GGA-PBEsol gives a RbMgIrCl6(11-20) slab in P312 (12.5 Å thick film) an ionization energy of 6.07 eV.

DFT-LDA gives RbBaRhF6 in F-43m a calculated widest gap near the Fermi level of 1.988 eV and a calculated gap between filled and empty levels of 1.988 eV.

GGA-PBEsol gives the La_Mo defect in WC-type MoN in P-6m2 (with 12.5% lanthanum) a density of states within about 0.4 eV of the Fermi level of 0.469 states/eV per atom.

r²SCAN+rVV10 predicts that B3PN2 in Cmcm has a hole mass (harmonic mean over directions) of 0.312 m_e.

HSE predicts that the Pb_Sr defect in BaSrNCl in R3m (substitution level 1/7) has a calculated widest gap near the Fermi level of 2.377 eV and a calculated gap between filled and empty levels of 2.377 eV.

WC gives a neutral Ag vacancy (site 2 of 2) in VPd12Ag3 in P4/mmm (32-atom cell) a density of states within about 0.4 eV of the Fermi level of 1.046 states/eV per atom.

PBEsol+SOC predicts that EuSnF7 in P21 has a net magnetic moment of 0.66 μB/atom.

r²SCAN predicts that the Pt_Li defect (site 1 of 2) in Li2MgMnF6 in R3 (substitution level 1/8) has a net spin moment of the cell of 21 μB and a largest spin moment on one atom of 4.400 μB.

HSE gives an Au2Ag8Zn(110) slab in C2/m (7.8 Å thick film) a calculated band gap of 0.00 eV.

r²SCAN predicts that NiCu2Al in I-4m2 has a density of states within about 0.4 eV of the Fermi level of 0.388 states/eV per atom.

AM05 gives a Ba2YNbO6(110) slab in Fm-3m (11.9 Å thick film) an ionization energy of 4.93 eV.

TASK gives the v_Ba× defect in Ba2H3I in P-3m1 (24 atoms per supercell) a calculated widest gap near the Fermi level of 4.354 eV and a calculated gap between filled and empty levels of 4.354 eV.

HISS gives the Cu_Mo defect in 2H-MoTe2 (substitution level 1/8) a calculated gap between filled and empty levels of 0.000 eV.

PBEsol+U predicts that BaSrZnSeO6 in F-43m has a volume of 12.1 Å³/atom.

PET-OMat-S (machine-learned potential) gives the (100) surface of MgIrP in Pnma (6.4 Å film) a surface energy of 1.08 J/m2.

GGA-PBEsol gives the (110) surface of Sr2AgBi in Fm-3m (5.6 Å film) (remark: doubtful) a work function of 2.95 eV.